Crystal; Space group; System; Theory; Remark; Result
NH2/H-terminated Si(100)-(2×1) (one of each per dimer, all NH2 on the same side of the dimer row); -; "C atom (in CHF2; bonded to H and 2 F, and to N of the surface) of reacted CF2 (turned into CHF2 (with H from the slab, on N)), coverage 0.85 per nm²"; r2SCAN ΔSCF on r2SCAN+rVV10 geometries; "not checked against measurements; other products may be lower"; C 1s initial-state shift vs. C bound to 2 F in CF2(g) -0.67 eV
4H-carborundum; P63mc, #186; Si_C-Mg_Si complex, 4H polytype, charge 0, on the Si site with 4 C at 1.88 to 1.89 Å and the C site with 4 Si at 1.89 Å, atom: Mg with 4 C at 2.02 to 2.25 Å and 4 Si at 2.44 to 2.55 Å, part of the defect; r2SCAN ΔSCF; "such values missed their lab check, which had only other elements; the frozen core may make Mg's shifts 10 to 20% too large"; "Mg 2p core-level binding energy shift relative to substitutional Mg on the Si site in charge state -2 1.48 eV; initial-state component of the Mg 2p XPS chemical shift, referenced to magnesium substituting for silicon in the -2 charge state 1.63 eV; final-state screening term in ΔE_B(Mg 2p) relative to Mg_Si(q = -2) -0.15 eV"
2H-tungsten(IV) selenide; P63/mmc, #194; H_i-Ta_W complex, 2H polytype, at the measured lattice, charge 0, C2v symmetry, local vibrational mode: the 3rd highest of 3; DFT-PBEsol; -; ν_harm 721 cm⁻¹
β-Ga2O3; C2/m; Rh on Ga's site, charge +2, spin 1, on the Ga site with 6 O at a mean 2.00 Å, about Cs symmetry, nucleus: O with 1 Rh at 1.91 Å and 2 Ga at 1.91 to 2.05 Å, 1.91 Å from the atom with the most spin, mean of 2 alike; PBEsol on HSE06 geometries; -; "¹⁷O A_iso -6.76 MHz; ¹⁷O anisotropic hfi parameter (A∥ − a)/2 -17.0 MHz; eQV_zz/h at the ¹⁷O nucleus -4.15 MHz; N↑ − N↓ in the atom's Voronoi cell 0.214 electrons"
single Pt adatom on diamond(111):H with every top C atom bearing one H; -; -; transition-state theory on rev-vdW-DF2; "the same calculation in r2SCAN+rVV10 missed its lab check on barriers; it has partly or wholly broken a bond of the surface; the prefactor is assumed, and may be tenfold off"; "jump rate per path along the easiest diffusion direction at 25 °C 1.9e-14 s⁻¹; jump rate per path along the easiest diffusion direction at 100 °C 5.2e-09 s⁻¹; jump rate per path along the easiest diffusion direction at 250 °C 0.0086 s⁻¹; jump rate per path along the easiest diffusion direction at 400 °C 26 s⁻¹"
rutile germanium oxide; -; Al_Ge-Al_Ge complex, charge 0, spin 1, about Cs symmetry, nucleus: O with 2 Ge at 1.88 Å and 1 Al at 1.89 Å, 2.65 Å from the atom with the most spin, mean of 2 alike; hybrid DFT (HSE06); -; "¹⁷O A_iso -4.12 MHz; ¹⁷O anisotropic hfi parameter (A∥ − a)/2 -3.37 MHz; eQV_zz/h at the ¹⁷O nucleus 6.69 MHz; asymmetry parameter η 0.28; N↑ − N↓ in the atom's Voronoi cell 0.048 electrons; integrated s spin density inside the atomic PAW sphere 0.001 electrons"
bare Co(0001); -; recoil ejection of Co from the surface, kick along the outward normal to the Co atom, which has 9 Co-Co bonds to the surface and is outermost, 0.63 nm² cell at 0 K, one trajectory after a recoil of 6.708 eV; r2SCAN molecular dynamics; -; "atomic-sphere-projected spin magnetic moment of the cobalt at 108.7 fs into the trajectory 2.50 μ_B; atomic-sphere-projected spin magnetic moment of the cobalt at 140.84 fs into the trajectory 2.50 μ_B; atomic-sphere-projected spin magnetic moment of the cobalt at 175.39 fs into the trajectory 2.48 μ_B"
the reaction H2O* → OH* + H* on Ru(0001) precovered with 2.9 CH2CHCH2 per nm²; -; 1.02 nm² cell; RPBE//rev-vdW-DF2; the reactant is unbound in this method, so this means little; E_TS − E_IS, with the adsorbed reactant as initial state 0.68 eV
substitutional Ti on the Ni sublattice at the NiAl(110)/N-terminated wurtzite AlN(000-1) coincidence interface; -; most stable site, one solute atom per 0.93 nm², matched at 8:11 surface cells, rotated by 12.4°, AlN strained by 3.7% and -2.7%; DFT (r2SCAN); an idealized interface, with no sites tried inside the AlN; "r_min(Ti–Ni) measured from the solute 2.40 Å; r_min(Ti–Al) measured from the solute 2.65 Å; Bader charge of solute Ti 1.34 e; Hirshfeld-projected local moment on the Ti impurity atom 0.00 μ_B; Voronoi atomic volume of segregated Ti 12.2 Å^3"
pristine GaN(10-10); -; "F atom (in F5W; bonded to W; F-W 1.83 Å; one of 3 alike) of the adsorbed product of the step WF6 → WF5* + F*, coverage 1.01 per nm²"; r2SCAN on r2SCAN+rVV10 geometries; the product may have lower forms; "F Bader charge (ground state) -0.57 e; max–min spread in initial-state F 1s chemical shifts among like atoms 0.73 eV"
corundum (aluminium oxide); -; Ga_Al-C_Al complex, charge +3, spin 1, about C1 symmetry, nucleus: O with 3 Al at 1.88 to 2.02 Å, with the most spin; r2SCAN on HSE06 geometries; -; "eQV_zz/h at the ¹⁷O nucleus -10.3 MHz; N↑ − N↓ in the atom's Voronoi cell 0.684 electrons"
a 6-atom Re cluster on monolayer 1T-HfS2; -; lowest form found, unreacted with the surface; HSE06+D3(BJ)//r2SCAN+rVV10; "the same calculation in r2SCAN+rVV10 missed its lab check; a much lower form may have been missed; rests on an intact structure that is metastable against reacting with the surface; the program warned about an electronic state; the flat form isn't level"; "cluster binding energy per atom vs. separated adatoms on the surface (positive = bound) 0.98 eV; per-atom atomization energy of the supported cluster, to free atoms and the bare surface 4.52 eV; fragmentation energy into adsorbed clusters of 4 and 2 atoms 3.40 eV"
adsorbate-free Ir(111); -; "N atom (bonded to 2 C and W, and to Ir of the surface; one of 2 alike) of intact adsorbed W(NtBu)2(NMe2)2, coverage 0.63 per nm²"; RPBE ΔSCF on r2SCAN+rVV10 geometries; its lab check passed, but had no case like this; N 1s core-level binding energy (CLBE, Fermi-level reference, aligned to one measured peak) 398.38 eV
near-surface N diffusion into the Al-terminated NiAl(100) slab; -; the most weakly bound atom of an adsorbed layer of 10.6 N atoms/nm² (7 per cell), with the others left on the surface, from its most stable site up to 2.15 Å deep to that 2.15 to 4.3 Å deep; rev-vdW-DF2; "not checked against measurements; metastable, as a structure with another adatom moved lies lower; not the effective barrier, as the route passes a lower minimum that would trap the atom"; energy of the saddle point relative to the starting site, without zero-point energy 3.33 eV
monoclinic hafnium dioxide; P21/c, #14; N_i-Ta_Hf complex, charge +1, spin 1/2, about C1 symmetry, nucleus: O with 1 Ta at 2.00 Å and 2 Hf at 2.09 to 2.14 Å, 2.93 Å from the atom with the most spin; hybrid DFT (HSE06); this charge is never the stable one; "smallest-magnitude principal value of the ¹⁷O hyperfine tensor -1.19 MHz; intermediate-magnitude principal value of the ¹⁷O hyperfine tensor -1.86 MHz; ¹⁷O principal hyperfine coupling constant (largest in magnitude) -10.4 MHz; core-polarization contribution to the ¹⁷O isotropic hyperfine coupling constant 2.02 MHz"
quartz (silicon(IV) oxide); P3221, #154; C_Si-C_O complex, in its lowest form at each charge; hybrid DFT (HSE06); not checked against measurements; "ΔV_rel (q = +2, E_F = E_V) -36.0 Å^3; ΔV_rel (q = +2, E_F = E_C) -2.3 Å^3; gradient of formation energy against tensile biaxial strain, (001) plane, charge +2, p-type limit (E_F at VBM) 223 meV/%; strain derivative of the defect formation energy for uniaxial stress along [100] (tensile strain positive), charge state +2, E_F at the VBM, minimum over defect orientations 53 meV/%; max. dE_f/dε over orientations (uniaxial stress ∥ [100], tensile ε > 0, q = +2, E_F = E_VBM) 183 meV/%"